Computed values

Crystal  Symmetry  Case  Functional  Remark  Result
bixbyite indium oxide  Ia3̄  complex formed by Mo incorporated on the In sublattice and an O self-interstitial (Mo_In–Oᵢ), charge state +3, C1 symmetry  DFT-r2SCAN  the defect has a further local mode, which wasn't calculated  O-O bond distance at the defect site 1.447 Å; total spin moment m_spin 0 μB
(101)-oriented α-cristobalite SiO₂ with surface concentrations of 2.4 × 10¹⁴ OSi(CH3)3/cm² and 2.4 × 10¹⁴ OH/cm²  -  O atom (in O3; bonded to O, and to Si of the surface) of reacted O3 (turned into CH3O3 (with CH3 from the slab, on Si)), θ = 0.61 nm⁻²  r²SCAN+rVV10  one of several forms of this termination; other products may be lower  oxygen–oxygen bond length 1.47 Å; adsorbate–substrate bond distance d(O–Si) 1.69 Å; vertical position with respect to the top non-H surface atom prior to adsorption -0.2 Å